We ran RPBE//rev-vdW-DF2 on the surface reaction SiCl2N(C(CH3)(NCH(CH3)2))(CH(CH3)2)(ads) → iPr-amd(ads) + SiCl2(ads) on the Co/Si termination of CoSi(100) (iPr-amd: N,N'-diisopropylacetamidinate) and found that its activation energy from the adsorbed reactant is 0.12 eV.

When the reaction CoCp(CO)2* → Co(cyclo[CCHCHCHCH])(CO)2* + H* on Si-terminated CoSi2(111) precovered with 1.3 Co(Cp) per nm² (1.49 nm² cell) is calculated with r2SCAN+rVV10//rev-vdW-DF2 (remark: the same calculation in rev-vdW-DF2 missed its lab check on clean surfaces' barriers; an adsorbed state may be short-lived), the activation energy from the adsorbed reactant is 0.76 eV.

We ran rev-vdW-DF2 on the reaction Ru(C6H6)* → Ru(cyclo[CCHCHCHCHCH])* + H* on Al-terminated RuAl(100) (remark: this method missed its lab check) and found that its activation energy from the adsorbed reactant is 2.20 eV.

When bond scission in Ta(CH3O)2(NH)* to give Ta(CH3O)2* and NH* on the N-terminated ε-TaN(10-11) slab is calculated with rev-vdW-DF2 (remark: this method missed its lab check), the activation energy from the adsorbed reactant is 0.98 eV.

We ran RPBE//rev-vdW-DF2 on the reaction AlH(dmap)* → Al(dmap)* + H* on Al/Ni-terminated NiAl(110) (dmap: 1-dimethylamino-2-propoxide) (remark: the top lies below the separated reactants or products) and found that its activation energy from the adsorbed reactant is -0.06 eV.

We ran r2SCAN+rVV10//rev-vdW-DF2 on decomposition of adsorbed CHNH2 to adsorbed NH2 and adsorbed CH on Ir(111) with 9.7 preadsorbed F atoms per nm² (1.03 nm² cell) (remark: the same calculation in rev-vdW-DF2 missed its lab check on clean surfaces' barriers) and found that its activation energy from the adsorbed reactant is 1.50 eV, its E_TS − E(separately adsorbed products) is 1.15 eV and its change in transition-state energy from the clean surface, with both energies relative to the gas is -0.78 eV.

When Ru(cyclo-CCH2CH2CHCHCH2CH2CH)(CO)3* → Ru(CO)3* + cyclo-CCH2CH2CHCHCH2CH2CH* on Ru(0001) is calculated with r2SCAN+rVV10//rev-vdW-DF2 (remark: the same calculation in rev-vdW-DF2 missed its lab check; a ligand is bound by another atom than usual; the saddle is mainly another motion than the bond's breaking), the activation energy from the adsorbed reactant is 0.06 eV.

When the elementary step Mo(C2H5)* + * → Mo* + C2H5* on Mo(110) is calculated with rev-vdW-DF2 (remark: this method missed its lab check), the activation energy from the adsorbed reactant is 0.15 eV.

When SiI2OC(CH3)(CHC(CH3)(O))* → SiIOC(CH3)(CHC(CH3)(O))* + I* on the Si-terminated (011) surface of MnP-type RhSi (b < a < c) is calculated with RPBE//rev-vdW-DF2 (remark: the barrier may be too low, as DFT didn't follow the whole path), the activation energy from the adsorbed reactant is 0.26 eV.

We ran rev-vdW-DF2 on SiH2N(CH3)2* dissociation to SiHN(CH3)2* + H* over Si-terminated TiSi(210) (lattice constants b < c < a) (remark: this method missed its lab check) and found that its activation energy from the adsorbed reactant is 0.29 eV.

We ran rev-vdW-DF2 on the reaction Al(CH3CH(CH3)O)(C2H5)2* → Al(CH3CH(CH3)O)(C2H5)* + C2H5* on Al-terminated γ-TiAl(110) (remark: this method missed its lab check) and found that its activation energy from the adsorbed reactant is 0.04 eV and its transition-state energy relative to the gas-phase reactant is -1.99 eV.

When the reaction MoNF2* → MoF2* + N* on Mo/N-terminated β-Mo2N(001) is calculated with optB88-vdW//rev-vdW-DF2 (remark: the same calculation in rev-vdW-DF2 missed its lab check; the saddle has no imaginary mode on a rigid slab; the barrier may be too low, as DFT didn't follow the whole path), the activation energy from the adsorbed reactant is 1.22 eV.

When dissociation of adsorbed CH3NCCH2 into CH2CNCH2* and H* on Si-terminated NiSi2(111) is calculated with r2SCAN+rVV10//rev-vdW-DF2 (remark: the same calculation in rev-vdW-DF2 missed its lab check), the activation energy from the adsorbed reactant is 1.17 eV and the transition-state energy relative to the gas-phase reactant is -1.19 eV.

When the TiSi2(131) surface step CH3CCH3(ad) → CH3CCH2(ad) + H(ad) (Strukturbericht C54, Si/Ti-terminated, cell edges a < b < c) is calculated with RPBE//rev-vdW-DF2, the activation energy from the adsorbed reactant is 0.48 eV.

We ran RPBE//rev-vdW-DF2 on CH3CH2CH* dissociation to CH3CH2C* + H* at the (111) surface of platinum (remark: the saddle has no imaginary mode on a rigid slab; the saddle is mainly another motion than the bond's breaking) and found that its activation energy from the adsorbed reactant is 0.27 eV.

When the reaction cyclo[CCCHCHCHCH]* → CCHCHCHCHC* on Ru/Si-terminated CsCl-type RuSi(110) is calculated with optB88-vdW//rev-vdW-DF2 (remark: the same calculation in rev-vdW-DF2 missed its lab check), the activation energy from the adsorbed reactant is 1.20 eV.

We ran RPBE//rev-vdW-DF2 on the reaction Hf(CH3NCH2)(N(CH3)2)* → Hf(N(CH3)2)* + CH3NCH2* on Hf/N-terminated HfN(100) (remark: the program warned about an electronic state; the saddle has no imaginary mode on a rigid slab) and found that its activation energy from the adsorbed reactant is 2.12 eV.

When the elementary step cyclo[CH(SiCl)CHCHCHCH]* → cyclo[CH(Si)CHCHCHCH]* + Cl* over Si-terminated PtSi(011) (lattice parameters b < a < c) is calculated with r2SCAN+rVV10//rev-vdW-DF2 (remark: the same calculation in rev-vdW-DF2 missed its lab check; only an estimate, as no saddle converged), the activation energy from the adsorbed reactant is 0.56 eV.

When the reaction CHCHC* → CCHC* + H* on Rh(111) precovered with 4.0 N per nm² (1.01 nm² cell) is calculated with RPBE//rev-vdW-DF2 (remark: the layer rearranges into a higher form than its reference, and a lower one may exist), the activation energy from the adsorbed reactant is 0.96 eV, the E_TS − E(separately adsorbed products) is 0.39 eV and the change in transition-state energy from the clean surface, with both energies relative to the gas is 0.49 eV.

When AlH2(acac)* → AlH2* + acac* on CoAl(110) (Al/Co termination) (acac: acetylacetonate) is calculated with rev-vdW-DF2 (remark: this method missed its lab check; a much lower path may exist), the activation energy from the adsorbed reactant is 1.85 eV and the transition-state energy relative to the gas-phase reactant is -1.64 eV.

When the reaction SiBr3N(CH3)2* → N(CH3)2* + SiBr3* on Si-terminated tetragonal WSi2(112) is calculated with r2SCAN+rVV10//rev-vdW-DF2 (remark: the same calculation in rev-vdW-DF2 missed its lab check; the saddle is mainly another motion than the bond's breaking; further bonds break past the saddle), the activation energy from the adsorbed reactant is 1.06 eV and the transition-state energy relative to the gas-phase reactant is -0.06 eV.

When the CHCC* fragmentation step giving CH* + C2* on an IrAl(110) slab with an Al/Ir mixed termination is calculated with r2SCAN+rVV10//rev-vdW-DF2 (remark: the same calculation in rev-vdW-DF2 missed its lab check), the activation energy from the adsorbed reactant is 0.77 eV.

When the loss of one I atom from adsorbed Al(CH3)I2 to the Al/Sc-terminated Al3Sc(111) surface, leaving Al(CH3)I* and I* is calculated with rev-vdW-DF2 (remark: this method missed its lab check), the activation energy from the adsorbed reactant is 0.04 eV and the transition-state energy relative to the gas-phase reactant is -2.18 eV.

When the reaction Al(CH3O)Cl* → Al(CH3O)* + Cl* on Al-terminated Al3Ta(110) is calculated with RPBE//rev-vdW-DF2 (remark: the top lies below the separated reactants or products), the activation energy from the adsorbed reactant is 0.81 eV.